DFT results

Q: What does DFT (PBEsol) give for CrCuS₃Sr (Cmcm) (parallel magnetic moments)?
A: The a is 3.723 Å, the cell length b is 12.46 Å, the cell length c is 9.237 Å, the mass density is 4.643 g/cm3 and the mean NN distance is 2.402 Å.

Q: What does r2SCAN meta-GGA give for tetragonal CsO2 (I4/mmm) (+1.2% biaxial strain in the (001) plane)?
A: The mean carrier speed at the Fermi energy is 0.914 10⁵ m/s, the energy relative to the unstrained structure is 0.649 meV per atom and the average in-plane stress (tensile positive) is 0.627 GPa.

Q: What does HSE06 hybrid DFT give for Al₂GaN₄Y (C2/m)?
A: The mass density is 5.501 g/cm3, the mean NN distance is 2.047 Å, the a is 10.15 Å, the cell length b is 3.051 Å, the cell length c is 5.314 Å and the lattice angle β of the conventional cell is 99.80 deg.

Q: What does r2SCAN+D3(BJ) give for tetradymite-type Sb2SeTe2 (R-3m) (-3% biaxial strain in the (11-20) plane, other dimensions held)?
A: The mean NN distance is 2.941 Å, the shortest Te–X distance (X in the first shell) is 2.939 Å and the longest center-to-vertex distance in the Te coordination polyhedron is 2.961 Å.